First-principles data

| Crystal | Symmetry | System | Functional | Remark | Energy relative to the C2/m order with 67% unlike pairs [meV/atom] |
|---|---|---|---|---|---|
| Ti6AlGa2N3 | C2/m | C2/m order with 33% unlike pairs | HSE06 hybrid DFT | doubtful: it includes the strain energy of another functional's geometry | -0.757 |
| CsAgAu2Se2 | P-1 | - | PBEsol+D3(BJ) | doubtful: it includes the strain energy of another functional's geometry | -0.539 |
| Fr3CuAg2Bi2 | P-1 | P-1 order with 67% unlike pairs | r2SCAN meta-GGA | doubtful: it includes the strain energy of another functional's geometry | -0.082 |
| Mn2Ag2AsS6 | C2/c | - | WC | doubtful: it includes the strain energy of another functional's geometry | -49.50 |
| Ag2Cr2SnS6 | C2 | - | MACE-MPA-0 (machine-learned potential) | - | -1.747 |
| In3TiSn2O6 | C2/m | C2/m ordering, 56% unlike pairs | MACE-MPA-0 (machine-learned potential) | - | -1.064 |
| Ba3Cu6SiGe2 | C2/c | - | HSEsol | doubtful: it includes the strain energy of another functional's geometry | -0.162 |
| HfSiGe2O8 | P-1 | P-1 ordering, 67% unlike pairs | HSE06 hybrid DFT | - | 19.09 |
| HfZn3AlGa2 | P1 | - | HSE06 hybrid DFT | doubtful: it includes the strain energy of another functional's geometry | 1.877 |
| Ta2TiO6 | Cm | - | DFT-LDA | doubtful: it includes the strain energy of another functional's geometry | -20.01 |